Calculated properties

When an adatom of H on the Se face on free-standing monolayer WSSe (Janus 2H) is calculated with rev-vdW-DF2 (remark: the same atoms are lower as another defect; not checked against measurements), the formation energy for charge state q = 0, with H2 gas as the source is 1.98 eV. When interstitial H in amorphous In-Ga-Zn oxide (In:Ga:Zn = 10:1:1) (charge +1, as a hydroxyl whose O is bonded to In at 2.11 Å, In at 2.13 Å, with the next O 2.21 Å from H) is calculated with r2SCAN (remark: a learned potential made the glass; this method's wavenumbers just missed their lab check), the ω(O-H), harmonic stretch is 3594 cm⁻¹, the O–H distance is 0.973 Å and the Bader atomic charge of H is 0.59 e. When the reaction PH3(g) → PH2* + H* (dissociative adsorption) at the two atoms of one dimer (bare Si and bare Si) on clean Si(001)-2×1 with one P atom at the nearest top-layer site of the same type, not bonded to the site (2.36 nm² simulation cell) is calculated with transition-state theory on rev-vdW-DF2//r2SCAN+rVV10 (remark: r2SCAN+rVV10 missed its lab check on barriers; the adsorbed state is at another site), the log10 of the rate constant in s⁻¹ from the adsorbed state at 400 °C is 7.6, the log10 of the rate constant in s⁻¹ from the adsorbed state at 600 °C is 8.7, the log10 of the rate constant in s⁻¹ from the adsorbed state at 800 °C is 9.4 and the log10 of the rate constant in s⁻¹ from the adsorbed state at 1000 °C is 9.9. When As at the N position (As_N) in β-silicon nitride (space group P63/m) (charge +1, spin 1/2, on the N site with 3 Si at a mean 1.73 Å, about C3h symmetry, nucleus: Si with 3 N at 1.70 to 1.71 Å and 1 As at 2.18 Å, 2.18 Å from the atom with the most spin, mean of 3 alike) is calculated with DD-PBE0 on HSE06 geometries (remark: this charge is never the stable one; the isotropic part lacks core polarization), the isotropic hyperfine interaction with the ²⁹Si nucleus is 20.3 MHz and the A_dip(²⁹Si) (A∥ = A_iso + 2A_dip) is 1.10 MHz. When the Σ51 (117)[1-10] symmetric tilt grain boundary in diamond-cubic C is calculated with r2SCAN (remark: from thin grains and few k-points, so it can be tenths of an eV off; a lower structure may exist; the cell has a built-in field), the energy of the highest occupied state relative to the bulk valence-band top is -0.38 eV and the energy of the lowest empty state relative to the bulk conduction-band edge is -0.70 eV. We ran PBE0-D3(BJ)//ωB97X-D3(BJ) on bond breaking in a free BrF molecule to give neutral Br and F atoms (remark: not checked against measurements) and found that its dissociation energy at 0 K is 2.46 eV. When polar orthorhombic (Pca21) ZrO2 with Sn on 3.12% of the cation sites and uncompensated vacancies on 1.56% of the O sites (stress-free, one quasi-random Zr31SnO63 cell, single domain, axis 1 the long one and 3 along the polarization as counted from fluorite) is calculated with PBEsol (remark: not checked against measurements), the piezoelectric tensor component d33 is -2.0 pm/V, the piezoelectric tensor component d31 is -2.5 pm/V, the piezoelectric tensor component d32 is -3.8 pm/V, the piezoelectric tensor component d15 is -3.6 pm/V, the piezoelectric tensor component d24 is 10.0 pm/V and the d33,f with in-plane substrate clamping, along c is -4.04 pm/V. When the gas-phase formation of MoO2(OOH)Cl and HCl from MoO2Cl2 and H2O2 by protonolysis is calculated with PBE0-D3(BJ)//ωB97X-D3(BJ) (remark: the same calculation in ωB97M-V missed its lab check on transition metals' reaction enthalpies), the ΔH_rxn at 298 K is 17.1 kJ/mol. We ran PBE0-D3(BJ)/SMD//B3LYP-D4 on the aqueous cleavage of the Si-C bond of Si(CH2SiH3)(OH)2-CH2SiH3 (a cluster model of SiC or SiCO) by HF (3 further explicit waters, etchant at 1 mol/L, dissociative path) (remark: this method missed its lab check; no saddle was found, so a constrained structure stands in for it) and found that its relative Gibbs energy of transition state 3 (Si-F formation and 3 H transfers, separated reactants = 0, 25 °C) is 128.1 kJ/mol. When the reaction Ir(acac)(CO)2(g) + 12 O3(g) → Ir(s) + 7 CO2(g) + 3/2 H2(g) + 12 O2(g) + 2 H2O(g) (acac: acetylacetonate) is calculated with r2SCAN+rVV10//rev-vdW-DF2 (remark: this method missed its lab check, putting depositions too far uphill), the reaction energy (electronic) is -46.20 eV, the ΔrG at 200 °C, pi = 1 bar for every gas is -52.48 eV, the ΔrG at 300 °C, pi = 1 bar for every gas is -53.76 eV and the ΔrG at 400 °C, pi = 1 bar for every gas is -55.02 eV. We ran r2SCAN on Pt at the Ti position (Pt_Ti) in rocksalt titanium mononitride (remark: not checked against measurements) and found that its lowest eigenvalue of the elastic dipole tensor (positive for lattice expansion) is 10.8 eV, its intermediate principal elastic dipole component (sign convention: positive = expansive) is 10.8 eV and its largest eigenvalue of the defect force-dipole tensor (positive when the defect expands the lattice) is 15.8 eV. We ran LAK on r2SCAN geometries on an O atom (bonded to 3 In and 1 Ga; 3.17 Å from the defect) at interstitial H (charge -1; as H on metal; nearest metals In at 1.7 Å, In at 2.1 Å, Zn at 2.5 Å, In at 3.2 Å and In at 3.4 Å) in amorphous In-Ga-Zn-O (In:Ga:Zn = 2:1:1) (remark: such values missed their lab check; a learned potential made the glass; usually not the lowest form at this charge; includes a lasting rearrangement of the glass) and found that its ¹⁷O quadrupole coupling constant (C_Q) is 2.89 MHz.